Y10FeNiTe8 (space group P4/m)
functional: MACE-MPA-0 (machine-learned potential)
remark: doubtful: the cell and its end members may not have kept one structure
E_mix (ref. Y5NiTe4 and Y5FeTe4, both I4/m): 0.665 meV/atom